DFT results

InGaZnO₄ with an amorphous structure, In atom (bonded to 5 O at 2.05 to 2.20 Å), melt-quench model no. 3, without defects by r2SCAN with semicore states (remark: such values missed their lab check, which had only other elements; a learned potential made the glass) => ¹¹⁵In NMR quadrupolar coupling parameter C_Q 187 MHz
non-crystalline In-Zn oxide of metal composition In:Zn = 2:1, In atom (bonded to 6 O at 2.15 to 2.28 Å), melt-quench model no. 2, without defects by LAK on r2SCAN geometries (remark: such values missed their lab check, which had only other elements; a learned potential made the glass) => ¹¹⁵In NMR quadrupolar coupling parameter C_Q 93 MHz
amorphous In-Ga oxide (In:Ga = 1:5), In atom (bonded to 5 O; 3.35 Å from the defect) at interstitial H (charge -1; as H on metal; nearest metals Ga at 1.5 Å, Ga at 2.8 Å, Ga at 3.1 Å, Ga at 3.3 Å and In at 3.4 Å) by r²SCAN (remark: such values missed their lab check, which had only other elements; a learned potential made the glass; usually not the lowest form at this charge) => ¹¹⁵In NMR quadrupolar coupling parameter C_Q -306 MHz, quadrupole asymmetry parameter η 0.49
non-crystalline In–Ga–Zn oxide with [In]:[Ga]:[Zn] = 3:1:2, In atom (bonded to 6 O at 2.12 to 2.27 Å), melt-quench model no. 7, without defects by HSE06 on r2SCAN geometries (remark: such values missed their lab check, which had only other elements; a learned potential made the glass; the sign means little, as η is near 1) => ¹¹⁵In NMR quadrupolar coupling parameter C_Q -130 MHz
non-crystalline In–Ga–Zn oxide with [In]:[Ga]:[Zn] = 1:2:1, In atom (bonded to 4 O; 3.92 Å from the defect) at interstitial H (charge -1; as a hydroxyl; nearest metals Ga at 2.4 Å, In at 2.5 Å, Ga at 3.0 Å, In at 3.3 Å and Ga at 3.3 Å) by LAK on r2SCAN geometries (remark: such values missed their lab check, which had only other elements; a learned potential made the glass; metals trap two of the electrons, and in HSE06 such forms are almost never as stable as charge +1; includes a lasting rearrangement of the glass) => ¹¹⁵In NMR quadrupolar coupling parameter C_Q -252 MHz
amorphous In-Ga-Zn oxide (In:Ga:Zn = 4:1:1), In atom (bonded to 6 O; 3.84 Å from the defect) at an O vacancy holding one H (charge +1; as H on metal; the missing O was bonded to 2 In, 1 Ga and 1 Zn; nearest metals Ga at 2.0 Å, Zn at 2.2 Å, In at 2.4 Å, In at 2.6 Å and In at 2.8 Å) by r²SCAN (remark: such values missed their lab check, which had only other elements; a learned potential made the glass) => ¹¹⁵In NMR quadrupolar coupling parameter C_Q 338 MHz, quadrupole asymmetry parameter η 0.88
non-crystalline In-Ga oxide of metal composition In:Ga = 1:1, In atom (bonded to 5 O at 2.07 to 2.20 Å), melt-quench model no. 2, without defects by HSE06 on r2SCAN geometries (remark: such values missed their lab check, which had only other elements; a learned potential made the glass) => ¹¹⁵In NMR quadrupolar coupling parameter C_Q 170 MHz
non-crystalline In-Zn oxide of metal composition In:Zn = 1:2, In atom (bonded to 6 O; to 5 O without the defect; 3.53 Å from the defect) at an O vacancy (charge +2; the missing O was bonded to 2 In and 2 Zn; nearest metals In at 2.2 Å, Zn at 2.3 Å, Zn at 2.4 Å, In at 2.6 Å and Zn at 3.4 Å) by HSE06 on r2SCAN geometries (remark: such values missed their lab check, which had only other elements; a learned potential made the glass; includes a lasting rearrangement of the glass) => ¹¹⁵In NMR quadrupolar coupling parameter C_Q 244 MHz
non-crystalline In–Ga–Zn oxide with [In]:[Ga]:[Zn] = 2:1:1, In atom (bonded to 5 O; 3.88 Å from the defect) at an O vacancy holding two H (charge +2; as one H on metal and a hydroxyl; the missing O was bonded to 1 In, 1 Ga and 2 Zn; nearest metals In at 1.8 Å, Zn at 2.0 Å, Zn at 2.2 Å, Ga at 2.4 Å and Zn at 3.6 Å) by HSE06 on r2SCAN geometries (remark: such values missed their lab check, which had only other elements; a learned potential made the glass) => ¹¹⁵In NMR quadrupolar coupling parameter C_Q -254 MHz
non-crystalline In–Ga–Zn oxide with [In]:[Ga]:[Zn] = 4:2:3, In atom (neighbours O at 2.09, 2.19, 2.22 and 2.29 Å; H at 1.74 Å; nearest metal Zn at 2.92 Å; 1.74 Å from the defect) at interstitial H (charge -1; as H on metal; nearest metals In at 1.7 Å, In at 2.4 Å, In at 3.1 Å, Zn at 3.3 Å and Zn at 3.6 Å) by LAK on r2SCAN geometries (remark: such values missed their lab check, which had only other elements; a learned potential made the glass; usually not the lowest form at this charge) => ¹¹⁵In NMR quadrupolar coupling parameter C_Q -359 MHz, quadrupole asymmetry parameter η 0.42
In₂O₃ with an amorphous structure, In atom (neighbours O at 2.13, 2.15, 2.16 and 2.17 Å; H at 1.89 Å; nearest metal In at 3.25 Å; 1.89 Å from the defect) at an O vacancy holding two H (charge 0; as two H on metals; the missing O was bonded to 4 In; nearest metals In at 2.1 Å, In at 2.4 Å, In at 2.7 Å, In at 2.8 Å and In at 3.5 Å) by HSE06 on r2SCAN geometries (remark: such values missed their lab check, which had only other elements; a learned potential made the glass; includes a lasting rearrangement of the glass) => ¹¹⁵In NMR quadrupolar coupling parameter C_Q 240 MHz, quadrupole asymmetry parameter η 0.33
non-crystalline In–Ga–Zn oxide with [In]:[Ga]:[Zn] = 2:2:1, In atom (bonded to 5 O and 1 H; to 5 O without the defect; 2.02 Å from the defect) at interstitial H (charge -1; as H on metal; nearest metals Ga at 1.8 Å, In at 2.0 Å, In at 2.7 Å, In at 3.0 Å and Ga at 3.0 Å) by LAK on r2SCAN geometries (remark: such values missed their lab check, which had only other elements; a learned potential made the glass; usually not the lowest form at this charge) => ¹¹⁵In NMR quadrupolar coupling parameter C_Q 227 MHz
amorphous In-Ga-Zn oxide (In:Ga:Zn = 5:1:3), In atom (bonded to 6 O at 2.15 to 2.28 Å), defect-free, quenched sample 3 by HSE06 on r2SCAN geometries (remark: such values missed their lab check, which had only other elements; a learned potential made the glass; the sign means little, as η is near 1) => ¹¹⁵In NMR quadrupolar coupling parameter C_Q -63 MHz
non-crystalline In–Ga–Zn oxide with [In]:[Ga]:[Zn] = 1:1:4, In atom (bonded to 5 O; 3.24 Å from the defect) at an O vacancy holding two H (charge +2; as one H on metal and a hydroxyl; the missing O was bonded to 2 Ga and 1 Zn; nearest metals Ga at 1.8 Å, Zn at 1.9 Å, Ga at 2.0 Å, Ga at 3.2 Å and Ga at 3.4 Å) by LAK on r2SCAN geometries (remark: such values missed their lab check, which had only other elements; a learned potential made the glass) => ¹¹⁵In NMR quadrupolar coupling parameter C_Q -104 MHz
amorphous In-Ga oxide (In:Ga = 2:1), In atom (bonded to 6 O at 2.13 to 2.44 Å), defect-free, quenched sample 1 by r2SCAN with semicore states (remark: such values missed their lab check, which had only other elements; a learned potential made the glass) => ¹¹⁵In NMR quadrupolar coupling parameter C_Q 214 MHz
non-crystalline In-Zn oxide of metal composition In:Zn = 5:1, In atom (bonded to 6 O; 2.97 Å from the defect) at an O vacancy holding one H (charge +1; as H on metal; the missing O was bonded to 3 In; nearest metals In at 2.1 Å, In at 2.3 Å, In at 2.5 Å, In at 3.1 Å and In at 3.2 Å) by HSE06 on r2SCAN geometries (remark: such values missed their lab check, which had only other elements; a learned potential made the glass) => ¹¹⁵In NMR quadrupolar coupling parameter C_Q 209 MHz
non-crystalline In–Ga–Zn oxide with [In]:[Ga]:[Zn] = 10:1:1, In atom (bonded to 6 O; 3.84 Å from the defect) at an O vacancy (charge +2; the missing O was bonded to 3 In and 1 Zn; nearest metals Zn at 2.3 Å, In at 2.3 Å, In at 2.4 Å, In at 2.7 Å and Zn at 3.1 Å) by HSE06 on r2SCAN geometries (remark: such values missed their lab check, which had only other elements; a learned potential made the glass) => ¹¹⁵In NMR quadrupolar coupling parameter C_Q -261 MHz
non-crystalline In–Ga–Zn oxide with [In]:[Ga]:[Zn] = 2:1:2, In atom (bonded to 5 O; 3.79 Å from the defect) at interstitial H (charge -1; as a hydroxyl; nearest metals In at 2.6 Å, In at 2.6 Å, Zn at 2.7 Å, Zn at 2.8 Å and Zn at 3.0 Å) by HSE06 on r2SCAN geometries (remark: such values missed their lab check, which had only other elements; a learned potential made the glass; it may ionize in a larger cell; metals trap two of the electrons, and in HSE06 such forms are almost never as stable as charge +1; includes a lasting rearrangement of the glass; the sign means little, as η is near 1) => ¹¹⁵In NMR quadrupolar coupling parameter C_Q -219 MHz
non-crystalline In–Ga–Zn oxide with [In]:[Ga]:[Zn] = 5:1:6, In atom (bonded to 5 O at 2.05 to 2.28 Å), melt-quench model no. 3, without defects by LAK on r2SCAN geometries (remark: such values missed their lab check, which had only other elements; a learned potential made the glass) => ¹¹⁵In NMR quadrupolar coupling parameter C_Q 127 MHz
non-crystalline In-Ga oxide of metal composition In:Ga = 3:1, In atom (bonded to 5 O and 1 H; to 6 O without the defect; 1.99 Å from the defect) at an O vacancy holding one H (charge +1; as H on metal; the missing O was bonded to 2 In and 2 Ga; nearest metals Ga at 2.0 Å, In at 2.1 Å, Ga at 2.3 Å, In at 2.7 Å and Ga at 3.3 Å) by r²SCAN (remark: such values missed their lab check, which had only other elements; a learned potential made the glass) => ¹¹⁵In NMR quadrupolar coupling parameter C_Q -170 MHz, quadrupole asymmetry parameter η 0.29
non-crystalline In–Ga–Zn oxide with [In]:[Ga]:[Zn] = 1:1:2, In atom (bonded to 6 O at 2.06 to 2.44 Å), melt-quench model no. 4, without defects by r²SCAN (remark: such values missed their lab check, which had only other elements; a learned potential made the glass) => ¹¹⁵In NMR quadrupolar coupling parameter C_Q 211 MHz, quadrupole asymmetry parameter η 0.13